reaction AlH(iPr-amd)* → Al(iPr-amd)* + H* on Al-terminated θ-CuAl2(001), iPr-amd: N,N'-diisopropylacetamidinate; optB88-vdW//rev-vdW-DF2 (remark: the same calculation in rev-vdW-DF2 missed its lab check); activation energy from the adsorbed reactant 0.62 eV
CH3C(CH3)N* → CH3C(CH2)N* + H* on the Si-terminated Mo3Si(110) surface; optB88-vdW//rev-vdW-DF2 (remark: the same calculation in rev-vdW-DF2 missed its lab check); activation energy from the adsorbed reactant 1.04 eV
breakdown of CCHCHC(C)CHC already adsorbed on rhodium (111) into CCHCHCCHC* and adsorbed C; rev-vdW-DF2 (remark: this method missed its lab check; the saddle has no imaginary mode on a rigid slab; the barrier may be too low, as DFT didn't follow the whole path); activation energy from the adsorbed reactant 1.19 eV
AlCl3* → AlCl2* + Cl* on the Al-terminated Al3Ta(110) surface; r²SCAN+rVV10//rev-vdW-DF2 (remark: the same calculation in rev-vdW-DF2 missed its lab check); activation energy from the adsorbed reactant 0.63 eV; saddle-point energy with respect to the gaseous reactant -1.81 eV
the reaction iPr-amd* → CH3CH(CH2)NC(CH3)NCH(CH3)CH3* + H* on Co/Si-terminated CoSi(100), iPr-amd: N,N'-diisopropylacetamidinate; optB88-vdW//rev-vdW-DF2 (remark: the same calculation in rev-vdW-DF2 missed its lab check); activation energy from the adsorbed reactant 0.67 eV
the reaction C2H5* → CH3CH* + H* on W(110); rev-vdW-DF2 (remark: this method missed its lab check); activation energy from the adsorbed reactant 0.44 eV
the reaction CH3NH* → CH2NH* + H* on Si-terminated C49-TiSi2(021) (axes a < c < b); rev-vdW-DF2 (remark: this method missed its lab check); activation energy from the adsorbed reactant 1.47 eV
CH2CNCH* → CH2CNC* + H* on the Al-terminated RuAl(100) surface; r²SCAN+rVV10//rev-vdW-DF2 (remark: the same calculation in rev-vdW-DF2 missed its lab check; the program warned about an electronic state; the barrier may be far too high, as the path may not begin at the reactant's lowest pose); activation energy from the adsorbed reactant 1.50 eV
decomposition of adsorbed SiCl2 to adsorbed SiCl and adsorbed Cl on the silicon-terminated (10-11) face of hexagonal MoSi2; r²SCAN+rVV10//rev-vdW-DF2 (remark: the same calculation in rev-vdW-DF2 missed its lab check; the saddle has no imaginary mode on a rigid slab; the surface itself rearranges); activation energy from the adsorbed reactant 0.24 eV; saddle-point energy with respect to the gaseous reactant -2.51 eV
elementary step BHOH* + * → BH* + OH* on Mo(111); rev-vdW-DF2 (remark: this method missed its lab check); activation energy from the adsorbed reactant 0.49 eV
AlCl2* → AlCl* + Cl* on Ni(111); optB88-vdW//rev-vdW-DF2 (remark: the same calculation in rev-vdW-DF2 missed its lab check); activation energy from the adsorbed reactant 0.12 eV
reaction Ir(MeCp)(cod)* → Ir(cyclo[CCH2CH2CHCHCH2CH2CH])(MeCp)* + H* on Ir(111) precovered with 0.6 (MeCp) per nm², 1.61 nm² cell, cod: 1,5-cyclooctadiene; rev-vdW-DF2 (remark: this method missed its lab check on clean surfaces' barriers); activation energy from the adsorbed reactant 0.54 eV
the reaction CHCN* → CH* + CN* on Si-terminated NiSi2(111); optB88-vdW//rev-vdW-DF2 (remark: the same calculation in rev-vdW-DF2 missed its lab check); activation energy from the adsorbed reactant 1.76 eV
SiBr3I* → SiBr2I* + Br* on the Si-terminated NbSi2(10-12) surface; optB88-vdW//rev-vdW-DF2 (remark: the same calculation in rev-vdW-DF2 missed its lab check; only an estimate, as no saddle converged); activation energy from the adsorbed reactant 0.38 eV; saddle-point energy with respect to the gaseous reactant -0.37 eV
reaction Ni(acac)2* → Ni(CH3C(O)CC(CH3)O)(acac)* + H* on Al/Ni-terminated NiAl(110) precovered with 12.2 Al per nm², 1.64 nm² cell, acac: acetylacetonate; r²SCAN+rVV10//rev-vdW-DF2 (remark: the same calculation in rev-vdW-DF2 missed its lab check on clean surfaces' barriers; an adsorbed state may be short-lived); activation energy from the adsorbed reactant 1.41 eV
reaction cyclo[CH2CH2CH2CH2CH2]* → cyclo[CH2CH2CH2CH2CH]* + H* on Mo/N-terminated β-Mo2N(001); rev-vdW-DF2 (remark: this method missed its lab check); activation energy from the adsorbed reactant 0.69 eV; saddle-point energy with respect to the gaseous reactant 0.06 eV
the reaction IrH(PF3)3* → Ir(PF3)3* + H* on Al/Ir-terminated IrAl(110); rev-vdW-DF2 (remark: this method missed its lab check); activation energy from the adsorbed reactant 0.04 eV
SiBrCl2* → SiBrCl* + Cl* on the Si-terminated TaSi2(10-12) surface; r²SCAN+rVV10//rev-vdW-DF2 (remark: the same calculation in rev-vdW-DF2 missed its lab check); activation energy from the adsorbed reactant 0.09 eV
reaction HMe-amd* → Me-amd* + H* on Ni/Si-terminated NiSi(111), HMe-amd: N,N'-dimethylacetamidine, Me-amd: N,N'-dimethylacetamidinate; rev-vdW-DF2 (remark: this method missed its lab check); activation energy from the adsorbed reactant 0.73 eV; saddle-point energy with respect to the gaseous reactant -1.74 eV
dissociation of adsorbed (CH3)3CN to adsorbed CH3C(CH3)N and CH3 on N-terminated ε-TaN(10-11); r²SCAN+rVV10//rev-vdW-DF2 (remark: the same calculation in rev-vdW-DF2 missed its lab check); activation energy from the adsorbed reactant 1.15 eV
the reaction Ti(NH3)Br4* → TiBr4* + NH3* on N/Ti-terminated TiN(100); RPBE//rev-vdW-DF2 (remark: only an estimate, as no saddle converged); activation energy from the adsorbed reactant 0.53 eV
scission of CHNH* into CNH* and H* on the (011) face of PtSi terminated by Si (axes b < a < c); r²SCAN+rVV10//rev-vdW-DF2 (remark: the same calculation in rev-vdW-DF2 missed its lab check); activation energy from the adsorbed reactant 1.61 eV
the reaction SiH2I2* → SiH2I* + I* on Ni-terminated δ-Ni2Si(100) (axes b < a < c); optB88-vdW//rev-vdW-DF2 (remark: the same calculation in rev-vdW-DF2 missed its lab check; an adsorbate has partly split; it probably has a faster way to split); activation energy from the adsorbed reactant 0.27 eV
the reaction Ru(CH2CHCHCH)(PhEt)* → Ru(PhEt)* + CH2CHCHCH* on Ru(10-15), PhEt: ethylbenzene; r²SCAN+rVV10//rev-vdW-DF2 (remark: the same calculation in rev-vdW-DF2 missed its lab check); activation energy from the adsorbed reactant 0.50 eV